{"formula": "NbRe2Se2Te4", "sg": "P3m1", "xc": "PBEsol+SOC", "electronic DOS in a window of about ±0.2 eV centered on the Fermi energy [states/eV per atom]": 0.846, "maximum atom-resolved spin moment [μ_B]": 0.032}
{"formula": "Ag2ZnGeSe3Te", "sg": "Ama2", "xc": "DFT (r2SCAN)", "E_form [eV per atom]": -0.27}
{"formula": "In5AlGa2PAs7", "sg": "Pm", "xc": "GW (G0W0 from HSE06)", "calculated band gap Eg [eV]": 0.87}
{"formula": "Hf2MnNi2", "sg": "Immm", "xc": "DFT-LDA", "electronic DOS in a window of about ±0.2 eV centered on the Fermi energy [states/eV per atom]": 1.136, "spin polarisation of the electronic states near the Fermi level [%]": -16.28, "maximum atom-resolved spin moment [μ_B]": 2.674}
{"formula": "TiW2Cu", "sg": "P4mm", "xc": "EAM (force field)", "remark": "doubtful: it relaxed to a cell whose proportions differ from the given one's by over 8%", "elastic tensor component C44 [GPa]": 107.9, "VRH Poisson's ratio": 0.296, "polycrystalline longitudinal sound velocity [km/s]": 4.855, "isotropic aggregate VS [km/s]": 2.613, "Debye temperature derived from elastic moduli [K]": 348.1}
{"formula": "AgCu2GaSe4", "sg": "I-42m", "xc": "r2SCAN+D3(BJ)", "electronic DOS in a window of about ±0.2 eV centered on the Fermi energy [states/eV per atom]": 0.666}
{"formula": "BaLi4Sb2", "sg": "R-3m", "xc": "DFT (PBEsol)", "median energy of optical transitions [eV]": 2.972}
{"formula": "Ba2Cd2Sb2O", "sg": "I4/mmm", "xc": "hybrid DFT (HSE06)", "calculated band gap Eg [eV]": 0.00}